Q: What does r2SCAN on r2SCAN+rVV10 geometries give for a Ti atom (in C9H24N3Ti; bonded to 3 N, and to 2 Si and Ti of the surface) of reacted Ti(NEtMe)4 (split into C9H24N3Ti (on Si and Ti) and C3H8N (on Ti)) on clean C54-TiSi2(001) (coverage 0.64 per nm²) (remark: the thin slab distorts; the surface is metastable, as it has a lower form; other products may be lower)?
A: The net Bader charge of the titanium atom in the ground state is 1.76 e, the net Bader charge of the core-ionized titanium atom, core-hole charge included is 1.38 e and the extra electrons in the adsorbate's Bader volumes with the core hole relative to the ground state (overestimate of charge transfer) is 1.14.